Computed values

| Formula | Symmetry | Case | Functional | Remark | Result |
|---|---|---|---|---|---|
| monolayer Ge2STe in the SnS structure, Ge and S on top, Ge and Te at the bottom | - | homogeneous polarization reversal with the lattice held fixed | HSE06 on r²SCAN+rVV10 geometries | not checked against measurements; not at this method's own saddle | activation barrier for polarization switching 401.21 meV per 4-atom cell |
| β-gallia | C2/m | Ga-site vacancy neighboring N replacing O (V_Ga–N_O), Ga site with 4 O neighbours at a mean 1.84 Å and O site with 3 Ga neighbours at a mean 1.87 Å, magnetic moment 2 μ_B at q = 0 and 1 μ_B at q = -1 | r2SCAN | one charge is never the lowest (negative U); this method missed its lab check | ε(0/-) − E_v 2.02 eV; E_c − ε(0/-) 1.01 eV |
| amorphous ternary oxide containing indium and gallium in a mole ratio of 1 to 5 | - | O atom (bonded to 1 In and 2 Ga; 2.67 Å from the defect) at interstitial H (charge -1; as H on metal; nearest metals In at 1.8 Å, In at 2.0 Å, Ga at 2.8 Å, Ga at 2.8 Å and In at 3.2 Å) | r2SCAN | such values missed their lab check; a learned potential made the glass; usually not the lowest form at this charge; includes a lasting rearrangement of the glass | NQCC C_Q for ¹⁷O 3.60 MHz; EFG asymmetry parameter η 0.37 |
| bare monoclinic ZrO2(-111) substrate | - | ordered monolayer of the thiol C6HF5S (R-SH → RS* + H*, R = pentafluorophenyl, H* on a surface anion), surface density 2.25 molecules per nm², 1 in each cell | optB88-vdW on rev-vdW-DF2 geometries | not checked against measurements | reaction energy per molecule relative to the uncoated surface and gas-phase molecules (negative = favorable) -2.17 eV |